Simulation summary

Formula	Symmetry	Case	Functional	Remark	Result
Sc3Zn2InO8	Cm	+1.5% biaxial strain in the (010) plane, other dimensions held	PBE	-	reciprocal of the direction-averaged inverse hole effective mass 1.003 m₀; energy difference ΔE with respect to the unstrained lattice 4.994 meV atom⁻¹; ⟨σ∥⟩ (tension positive) 4.379 GPa
trigonal Cu2 Ga1 In1 O4	P-3m1, No. 164	-	PBE	doubtful	reciprocal of the direction-averaged inverse hole effective mass 3.123 m₀
hexagonal Hf2 O6 Pb1 Sr1	P-6m2, No. 187	-	PBEsol	doubtful	reciprocal of the direction-averaged inverse hole effective mass 1.610 m₀
Hf3N2O3	Cmcm	+0.75% uniaxial strain along [001]	rev-vdW-DF2	-	reciprocal of the direction-averaged inverse hole effective mass 0.994 m₀
tetragonal O4 Sn3 Zn1	P4mm, No. 99	-	LDA	-	reciprocal of the direction-averaged inverse hole effective mass 0.944 m₀
tetragonal S1 Te1 Zn2	P-4m2, No. 115	under biaxial strain of -0.75% in the (110) plane	rev-vdW-DF2	-	reciprocal of the direction-averaged inverse hole effective mass 0.204 m₀; energy difference ΔE with respect to the unstrained lattice 1.044 meV atom⁻¹; ⟨σ∥⟩ (tension positive) -0.526 GPa
Ga4Al2P5As	Cm	-2% biaxial strain in the (001) plane	PBE	-	reciprocal of the direction-averaged inverse hole effective mass 0.317 m₀
monoclinic Al4 Cd1 O8 Zn1	Cm, No. 8	-	PBE+D3(BJ)	doubtful	reciprocal of the direction-averaged inverse hole effective mass 2.669 m₀
tetragonal Ca1 O6 Sn2 Sr1	P4/mmm, No. 123	-	AM05	doubtful	reciprocal of the direction-averaged inverse hole effective mass 1.032 m₀
rhombohedral As1 S3 Tl3	R3m, No. 160	under biaxial strain of +2% in the (11-20) plane	LDA	-	reciprocal of the direction-averaged inverse hole effective mass 0.468 m₀
rhombohedral Al2 As1 Sb1	R3m, No. 160	-	PBE	-	reciprocal of the direction-averaged inverse hole effective mass 0.182 m₀
YInOSe	R3m	-	PBEsol	-	reciprocal of the direction-averaged inverse hole effective mass 0.445 m₀